{"compound": "cubic Cs2SnCl6", "space_group": "Fm-3m", "system": "(111)-oriented surface, 17.3 Å thick layer", "method": "LDA", "ionization energy [eV]": 6.94}
{"compound": "ordered Hf0.5Zr0.5NCl", "system": "ultrathin sheet", "method": "GGA-PBEsol", "ionization energy [eV]": 6.61}
{"compound": "rhombohedral ScZnAlO4", "space_group": "R3m", "system": "(11-20)-oriented surface, 8.0 Å thick layer", "method": "GGA-PBE", "ionization energy [eV]": 5.66}
{"compound": "rhombohedral NaLaOSe", "space_group": "R3m", "system": "(11-20)-oriented surface, 10.0 Å thick layer", "method": "r²SCAN", "ionization energy [eV]": 4.36}
{"compound": "monoclinic YScIn2N4", "space_group": "C2/m", "system": "(010)-oriented surface, 6.7 Å thick layer", "method": "GGA-PBEsol", "ionization energy [eV]": 4.08}
{"compound": "cubic Na2PtH6", "space_group": "Fm-3m", "system": "(111)-oriented surface, 12.5 Å thick layer", "method": "r²SCAN", "ionization energy [eV]": 6.11}
{"compound": "brucite MgH2O2", "system": "ultrathin sheet, 2L", "method": "optB86b-vdW", "ionization energy [eV]": 4.61}
{"compound": "rhombohedral InGaO3", "space_group": "R-3", "system": "(0001)-oriented surface, 9.4 Å thick layer", "method": "GGA-PBE", "ionization energy [eV]": 6.35}
{"compound": "orthorhombic In2AlP2Sb", "space_group": "Imm2", "system": "(010)-oriented surface, 10.6 Å thick layer", "method": "r²SCAN", "ionization energy [eV]": 4.83}
{"compound": "trigonal ordered CdS0.5Se0.5", "space_group": "P3m1", "system": "(11-20)-oriented surface, 8.6 Å thick layer", "method": "PBE+D3(BJ)", "ionization energy [eV]": 5.97}
{"compound": "cubic CsO4Cl", "space_group": "F-43m", "system": "(001) surface, 4.0 Å film", "method": "revTPSS", "ionization energy [eV]": 6.87}
{"compound": "Ba2YTaO6", "space_group": "Fm-3m", "system": "(110) surface, 6.0 Å film", "method": "r²SCAN", "ionization energy [eV]": 5.16}